formula	case	theory	remark	Rh Bader charge (ground state) [e]	Bader charge of Rh with the core hole (hole charge included) [e]
adsorbate-free Rh(111)	surface Rh atom (bonded to 9 Rh, and to C and 2 Co of the adsorbate; level with the adsorbate-free surface's top heavy atom) beside reacted dicobalt hexacarbonyl tert-butylacetylene (split into C10H10Co2O4 (on Rh) and 2 × CO (on Rh)), surface coverage 1.01 nm⁻²	r2SCAN on r2SCAN+rVV10 geometries	other products may be lower	-0.05	-0.16